Computed values

When triclinic BiSb7O12 (space group P1, #1) is calculated with PBEsol, the hole effective mass (harmonic mean over directions) is 1.211 mₑ and the formation energy referenced to the P21/c phases of Bi2O3 and Sb2O3 is 0.401 meV atom⁻¹. When monoclinic K2AuI5 (space group C2/m, #12) is calculated with r²SCAN (remark: doubtful), the hole effective mass (harmonic mean over directions) is 0.229 mₑ. We ran HSE06 on cubic YAl3N4 (space group Pm-3m, #221) and found that its hole effective mass (harmonic mean over directions) is 0.429 mₑ. We ran PBEsol on triclinic La3YCu4S4Te4 (space group P1, #1) and found that its hole effective mass (harmonic mean over directions) is 0.300 mₑ, its VRH shear modulus G is 36.90 GPa, its modulus of elasticity (Hill average) is 94.26 GPa, its maximum zone-centre phonon frequency ω_max of the modelled cell is 297.7 cm^-1, its formation energy referenced to the P21/c phases of YCuSTe and LaCuSTe is 1.825 meV atom⁻¹ and its ν_VRH is 0.277. When trigonal ZrSi3S8 (space group P-3m1, #164) is calculated with rVV10 (remark: doubtful: the gap is so narrow that the bands may be inverted), the hole effective mass (harmonic mean over directions) is 0.375 mₑ. When monoclinic Bi4TeSe5 (space group Cm, #8) is calculated with r²SCAN+D3(BJ), the hole effective mass (harmonic mean over directions) is 0.333 mₑ, the VRH shear modulus G is 17.07 GPa, the modulus of elasticity (Hill average) is 43.34 GPa, the formation energy referenced to the R3m phases of Bi2Te3 and Bi2Se3 is 0.012 meV atom⁻¹ and the ν_VRH is 0.270. When MgP2 (space group Pna21) is calculated with GLLB-SC, the hole effective mass (harmonic mean over directions) is 0.973 mₑ. We ran r²SCAN on triclinic NaBH3 (space group P-1, #2) and found that its hole effective mass (harmonic mean over directions) is 1.407 mₑ. We ran r²SCAN on tetragonal Tl2TeCl4Br2 (space group I4/m, #87) and found that its hole effective mass (harmonic mean over directions) is 1.831 mₑ. We ran HSE06 on orthorhombic Be3ZnTe2S2 (space group Cmm2, #35) and found that its hole effective mass (harmonic mean over directions) is 0.332 mₑ, its maximum zone-centre phonon frequency ω_max of the modelled cell is 574.8 cm^-1 and its formation energy referenced to the P-43m phases of Be3ZnTe4 and Be3ZnS4 is 94.17 meV atom⁻¹. We ran r²SCAN on monoclinic Rb2O4ICl (space group C2/m, #12) and found that its hole effective mass (harmonic mean over directions) is 1.551 mₑ and its formation energy referenced to the Cmcm phases of RbO2Cl and RbO2I is 15.18 meV atom⁻¹. We ran rVV10 on an ultrathin sheet of monoclinic CuAsF5 (space group C2/c, #15) (2 monolayers) (remark: not the ground state) and found that its hole effective mass (harmonic mean over directions) is 1.578 mₑ and its maximum site-projected spin moment is 0.726 μB.